DFT results

When CdCl9Cs3Mg2 (P-3m1) is calculated with r²SCAN+rVV10, the electron mass m* in the basal (ab) plane is 0.38 m_e and the effective electron mass in the c direction is 0.44 m_e.